Simulation summary

With HSE06 hybrid DFT, we obtain for Hf2Ta2O9 [P-1] an atomic volume of 10.2 Å^3/atom.

Calculations on ScCr2VO6 [R3] with r2SCAN+rVV10 yield an atomic volume of 10.2 Å^3/atom.

With DFT (PBE), we obtain for B5CN [C2] an atomic volume of 7.0 Å^3/atom.

With r2SCAN+rVV10, we obtain for Cs2AgSb [Cmcm] an atomic volume of 40.8 Å^3/atom.

Calculations on (As4S4)2(SCl2) [P1] with r2SCAN+D4 yield an atomic volume of 26.8 Å^3/atom.

Calculations on VCr4GaGe2 [I4/mcm] with r2SCAN meta-GGA yield an atomic volume of 14.4 Å^3/atom.

With r2SCAN+rVV10, we obtain for GdBiI5Br [P-1] an atomic volume of 41.9 Å^3/atom.

With HSE06 hybrid DFT, we obtain for Na2PdTe2 [Immm] an atomic volume of 27.5 Å^3/atom.

Calculations on KCuSb2TeSe3 [Cmcm] with r2SCAN+rVV10 yield an atomic volume of 27.2 Å^3/atom.

With r2SCAN+rVV10, we obtain for HfVF8 [C2/c] an atomic volume of 13.5 Å^3/atom.

With r2SCAN+rVV10, we obtain for MgCr2O2Cl4 [P21/c] an atomic volume of 18.7 Å^3/atom.

Calculations on Na2ZnAc2S5 [P63mc] with r2SCAN+rVV10 yield an atomic volume of 25.7 Å^3/atom.